{"compound": "α-cristobalite SiO2(101) with 4.9 single silanols per nm²", "system": "reacted C2H2 (turned into C2H3O (with OH from the slab, on Si)), coverage 0.61 per nm²", "method": "r2SCAN on r2SCAN+rVV10 geometries", "remark": "other products may be lower", "vacuum level (VL) shift due to the adsorbate, referenced to the adsorbate-free surface [eV]": -0.13}
{"compound": "zinc-blende AlP", "space_group": "F-43m", "system": "interstitial F", "method": "DD-RSH-CAM", "remark": "a lower state may be missing; this method missed its lab check", "trap level Et − Ev (+1/-1) [eV]": 0.89, "trap depth Ec − Et (+1/-1) [eV]": 1.60}
{"compound": "gas-phase dissociative electron attachment e⁻ + nBu → CH3CH2CH2CH + H⁻", "system": "parent molecule: butyl radical", "method": "B2GP-PLYP-D3(BJ)//ωB97X-D3(BJ)", "remark": "not checked against measurements; a ground state's spin is unsure", "0 K thermochemical threshold energy [eV]": 4.02}
{"compound": "the gas-phase reaction MoEt5 → MoHEt4 + C2H4", "method": "transition-state theory on r2SCAN-D4//PBE0-D3(BJ)", "remark": "not checked against measurements", "log10(k∞/s⁻¹) at 200 °C": 1.5, "log10(k∞/s⁻¹) at 300 °C": 3.6, "log10(k∞/s⁻¹) at 400 °C": 5.0}
{"compound": "aqueous cleavage of the Si-O bond of Si(CH2SiH3)(OH)2-OSiH3 (a cluster model of a low-k film or a silane's monolayer) by acid hydrolysis with H3O⁺", "system": "3 extra explicit H2O, [etchant] = 1 M, associative pathway", "method": "LC-ωPBE-D3(BJ)/SMD//B3LYP-D4", "remark": "this method missed its lab check; probably too high, as the hydronium must stay beside the bond", "overall free-energy barrier ΔG‡ (25 °C, largest climb from the reactants or any earlier minimum) [kJ mol⁻¹]": 99.7, "log10 of the pseudo-first-order Eyring rate constant per bond in s⁻¹ at 25 °C and 1 mol/L etchant": -4.7}
{"compound": "clean (0001)-oriented α-Al2O3 surface", "system": "N atom (in C9H24HfN3; bonded to 2 C and Hf, and to Al of the surface; one of 2 alike) of the adsorbed product of the step Hf(NEtMe)4 → Hf(NEtMe)3* + NEtMe*, at a coverage of 0.73/nm²", "method": "r2SCAN ΔSCF on r2SCAN+rVV10 geometries", "remark": "its lab check passed, but had no case like this; the product may have lower forms", "N 1s core-electron binding energy (CEBE) from the adsorbate-free substrate's vacuum level on a scale anchored to one measured line [eV]": 403.53}
{"compound": "Hf2Be17", "space_group": "R-3m", "system": "r2SCAN structure", "method": "HSE06", "areal ballistic conductance for transport normal to the (0001) plane [×10¹⁵ S/m²]": 0.399, "areal ballistic conductance for transport normal to the (10-10) plane [×10¹⁵ S/m²]": 0.410, "areal ballistic conductance for transport normal to the (11-20) plane [×10¹⁵ S/m²]": 0.401, "areal ballistic conductance for transport normal to the (10-11) plane [×10¹⁵ S/m²]": 0.410}
{"compound": "In2O3 with an amorphous structure", "system": "O atom (bonded to 4 In at 2.09 to 2.32 Å) (the higher in coupling of 2 such), sample 2, generated by quenching, no defect introduced", "method": "LAK on r2SCAN geometries", "remark": "such values missed their lab check; a learned potential made the glass", "¹⁷O quadrupolar coupling constant C_Q [MHz]": -1.90}